SrZrIn6 (space group P4/mmm)
functional: MACE-MPA-0 (machine-learned potential)
formation energy: -0.26 eV/atom

L12 Fe3Pt
functional: PET-OMat-S (machine-learned potential)
formation energy: -0.08 eV/atom

Li2TaNbO6 (space group R-3, #148)
functional: LDA
remark: doubtful: it includes the strain energy of another functional's geometry
formation energy: -2.93 eV/atom

TiNbAlC (space group P-6m2)
functional: LDA
remark: doubtful: it includes the strain energy of another functional's geometry
formation energy: -0.71 eV/atom

Ti2Sn2S5Se3 (space group Pm, #6)
functional: rev-vdW-DF2
formation energy: -0.83 eV/atom

1T-niobium diselenide
functional: PBE+D3(BJ)
formation energy: -0.83 eV/atom

Al2MnCu (space group P4/mmm, #123)
functional: PBE
formation energy: -0.25 eV/atom

TiVP2S6 (space group C2), sheet, 1 layer
functional: PBE+D3(BJ)
remark: doubtful
formation energy: -0.65 eV/atom

Na4BrF3 (space group Pm-3m, #221)
functional: r2SCAN
formation energy: -2.45 eV/atom

In2Ga3As2N3 (space group C2, #5)
functional: r2SCAN
formation energy: -0.26 eV/atom

ordered WS1.5Se0.5 (space group Pm, #6), sheet, layer count 1
functional: MACE-MPA-0+D3(BJ) (machine-learned potential)
formation energy: -0.76 eV/atom

RhAsI (space group P3m1, #156), sheet, layer count 1
functional: MACE-MPA-0 (machine-learned potential)
remark: doubtful: it includes the strain energy of another functional's geometry
formation energy: -0.14 eV/atom

bismuth phosphide (space group R3m, #160)
functional: PBEsol
formation energy: 0.05 eV/atom

Mg2Ag4SiGeTe8 (space group C2, #5)
functional: LDA
formation energy: -0.11 eV/atom

zinc-blende Si0.5Ge0.5 (space group F-43m, #216)
functional: r2SCAN
formation energy: 0.02 eV/atom

TlPb (space group R-3m, #166)
functional: SevenNet-0 (machine-learned potential)
formation energy: -0.01 eV/atom

LaSi2NbO8 (space group I-4m2, #119)
functional: WC
remark: doubtful: it includes the strain energy of another functional's geometry
formation energy: -2.89 eV/atom

SnGeSi (space group P3m1, #156)
functional: r2SCAN
remark: doubtful: it includes the strain energy of another functional's geometry
formation energy: 0.12 eV/atom

iron palladium (space group P63/mmc, #194)
functional: MACE-MPA-0 (machine-learned potential)
formation energy: -0.01 eV/atom

GeCrTe3 (space group R-3, #148), sheet, layer count 1
functional: LDA
remark: doubtful: it includes the strain energy of another functional's geometry
formation energy: -0.03 eV/atom

BiSbSTe2, sheet
functional: r2SCAN
formation energy: -0.24 eV/atom

ordered Ba0.25Sr0.75Si2 (space group R32, #155)
functional: PBE
formation energy: -0.37 eV/atom

Ta2VC3 (space group Immm, #71)
functional: SevenNet-0 (machine-learned potential)
formation energy: -0.55 eV/atom

1T-hafnium diselenide (space group P-3m1, #164), sheet, layer count 1
functional: r2SCAN
remark: doubtful: it includes the strain energy of another functional's geometry
formation energy: -1.54 eV/atom

YGaAlN3 (space group Cc, #9)
functional: PBEsol
formation energy: -1.23 eV/atom

Ta3NbO10 (space group Cm)
functional: PBEsol
formation energy: -2.83 eV/atom

In3Se2S (space group Cm, #8), sheet, layer count 1
functional: PBE+D3(BJ)
formation energy: -0.45 eV/atom

BaSrBi3Sb3 (space group P-4m2, #115)
functional: PBEsol
formation energy: -0.48 eV/atom

BN (space group Fmm2)
functional: r2SCAN
remark: doubtful: it includes the strain energy of another functional's geometry
formation energy: -1.42 eV/atom
measured: BN (phase not stated): formation enthalpy -254.4 kJ/mol (298 K)

Al3Ga5Te2Se3S3 (space group P3m1)
functional: PET-OMat-S+D3(BJ) (machine-learned potential)
formation energy: -0.56 eV/atom

ordered Ga2Se1.5S1.5 (space group P1, #1)
functional: PBE
formation energy: -0.62 eV/atom

In3GaTe2Se2 (space group C2, #5)
functional: LDA
remark: doubtful: it includes the strain energy of another functional's geometry
formation energy: -0.32 eV/atom